MACE-MPA-0 (machine-learned potential) gives a neutral C vacancy in rock-salt TiC (Fm-3m) (32-atom cell, Ti-rich) a formation energy E_f of -1.13 eV.

PET-MAD-S 1.6 (machine-learned potential) predicts that neutral titanium on the silicon site (site 4 of 4) in HfTiSi4 (Amm2, orthorhombic) (30-atom simulation cell, with respect to the elemental phases) has a formation energy E_f of 1.16 eV.

r²SCAN gives the neutral aluminum vacancy in Sc3AlN4 (C2/m, monoclinic) (32-atom simulation cell, with respect to the elemental phases) a formation energy E_f of 8.17 eV.

vdW-DF-C09 gives the neutral strontium vacancy in Sr2InAl7 (C2, monoclinic) (30-atom simulation cell, with respect to the elemental phases) (remark: doubtful: it includes the strain energy of another functional's geometry) a formation energy E_f of 3.29 eV.

PET-OMat-S+D3(BJ) (machine-learned potential) gives the neutral sodium vacancy in disodium selenate (Fddd, orthorhombic) (28-atom simulation cell, with respect to the elemental phases) a formation energy E_f of 5.22 eV.

GGA-PBEsol gives a neutral Te vacancy in rock-salt PbTe (Fm-3m) (32-atom cell, Te-rich) a formation energy E_f of 2.10 eV.

r²SCAN gives neutral interstitial oxygen in TiRhCu2Al8 (P422, tetragonal) (24-atom simulation cell, with respect to the elemental phases) (remark: doubtful: it includes the strain energy of another functional's geometry) a formation energy E_f of -4.36 eV.

GGA-PBE predicts that neutral silicon on the carbon site (site 3 of 3) in Ge2SiC3 (Cm, monoclinic) (36-atom simulation cell, with respect to the elemental phases) has a formation energy E_f of 0.73 eV.

r²SCAN predicts that the neutral nitrogen vacancy in Nb2CN (Pmm2, orthorhombic) (32-atom simulation cell, with respect to the elemental phases) has a formation energy E_f of 3.54 eV.

LAK predicts that a neutral Mg-on-Fe antisite in MgFe2O4 (I41/amd) (28-atom cell, from the pure elements) (remark: doubtful: it includes the strain energy of another functional's geometry) has a formation energy E_f of -1.38 eV.

r2SCAN+D3(BJ) predicts that neutral indium on the silver site (site 2 of 4) in AuAg9In2 (P4/mmm, tetragonal) (24-atom simulation cell, with respect to the elemental phases) (remark: doubtful: it includes the strain energy of another functional's geometry) has a formation energy E_f of 0.15 eV.

SevenNet-l3i5 (machine-learned potential) predicts that a neutral Zn vacancy (next to 2 Cd, 2 Li, 6 Pt and 2 Zn) in LiPt3CdZn3 (P-4m2) (32-atom cell, from the pure elements) has a formation energy E_f of 1.60 eV.

MACE-MPA-0 (machine-learned potential) gives a neutral Al-on-In antisite in ScIn2AlN4 (C2/m) (32-atom cell, from the pure elements) a formation energy E_f of -2.70 eV.

PET-OMat-S (machine-learned potential) gives neutral nickel on the thorium site (18-fold site) in Th2Ni17 (P63/mmc, hexagonal) (thorium-rich, 38 atoms/cell) a formation energy E_f of 5.27 eV.

PET-OMat-S (machine-learned potential) predicts that neutral silicon on the titanium site in TiNiSi2 (P4/mmm, tetragonal) (32-atom simulation cell, with respect to the elemental phases) has a formation energy E_f of 3.21 eV.

AM05 predicts that a neutral Al vacancy in SrCaAl2O6 (P4/mmm) (30-atom cell, from the pure elements) (remark: doubtful: it includes the strain energy of another functional's geometry) has a formation energy E_f of 12.08 eV.

r²SCAN gives a neutral Si vacancy (next to 4 Ge) in Ge2Si (P-1) (24-atom cell, Ge-rich) a formation energy E_f of 2.55 eV.

GGA-PBE gives the neutral carbon vacancy in Ti4CN3 (P4/mmm, tetragonal) (32-atom simulation cell, with respect to the elemental phases) a formation energy E_f of 0.88 eV.

GGA-PBE predicts that neutral interstitial lithium in calcite-type magnesium carbonate (40-atom simulation cell, with respect to the elemental phases) has a formation energy E_f of 1.43 eV.

vdW-DF-cx predicts that the neutral silicon vacancy in SiC7 (P-42m, tetragonal) (biaxially strained by +0.8% in the (001) plane, supercell of 32 atoms, carbon-rich) (remark: doubtful: it includes the strain energy of another functional's geometry) has a formation energy E_f of 8.10 eV.

r²SCAN predicts that the neutral tungsten vacancy in HfW2NbO8 (P2/m, monoclinic) (24-atom simulation cell, with respect to the elemental phases) has a formation energy E_f of 0.27 eV.

MACE-MPA-0+D3(BJ) (machine-learned potential) predicts that the neutral oxygen vacancy (next to 2 Sc) in ScPb2NbO6 (Amm2, orthorhombic) (30-atom simulation cell, with respect to the elemental phases) has a formation energy E_f of 4.61 eV.

r2SCAN+D4 gives a neutral O vacancy in CdO (Fm-3m) (32-atom cell, O-rich) (remark: doubtful: it includes the strain energy of another functional's geometry) a formation energy E_f of 3.44 eV.

GGA-PBEsol gives the neutral calcium vacancy in CaCuP (P63/mmc, hexagonal) (24-atom simulation cell, with respect to the elemental phases) a formation energy E_f of 3.58 eV.

PET-OMat-S+D3(BJ) (machine-learned potential) predicts that a neutral Li interstitial in BaTiSi3O9 (P-6c2) (28-atom cell, from the pure elements) has a formation energy E_f of -0.52 eV.

PET-OMAD-S+D3(BJ) (machine-learned potential) gives the neutral copper vacancy (site 4 of 4) in AgCu7O4 (P2/m, monoclinic) (24-atom simulation cell, with respect to the elemental phases) a formation energy E_f of 0.57 eV.

GGA-PBE gives neutral interstitial hydrogen in Si3Ge2Sn (P3m1, trigonal) (24-atom simulation cell, with respect to the elemental phases) (remark: doubtful: it includes the strain energy of another functional's geometry) a formation energy E_f of 1.27 eV.

DFT-LDA gives neutral magnesium on the cadmium site in Mg2CdZnO4 (R-3m, rhombohedral) (32-atom simulation cell, with respect to the elemental phases) (remark: doubtful: it includes the strain energy of another functional's geometry) a formation energy E_f of -3.12 eV.

SevenNet-0+D3(BJ) (machine-learned potential) gives the neutral aluminum vacancy (site 3 of 4) in a sheet of Al8Te4SeS3 (32-atom simulation cell, with respect to the elemental phases) a formation energy E_f of 0.25 eV.

PET-MAD-S 1.6 (machine-learned potential) gives the neutral silicon vacancy (next to 2 Ge and 2 Si) in SiGe (Cm, monoclinic) (germanium-rich, 30 atoms/cell) a formation energy E_f of 3.36 eV.

GGA-PBE predicts that neutral interstitial carbon in iridium (27-atom simulation cell, with respect to the elemental phases) (remark: doubtful: it includes the strain energy of another functional's geometry) has a formation energy E_f of 3.33 eV.

DFT-LDA predicts that a neutral La vacancy (8-fold site) in La2Cl3I3 (Amm2) (24-atom cell, from the pure elements) has a formation energy E_f of 8.20 eV.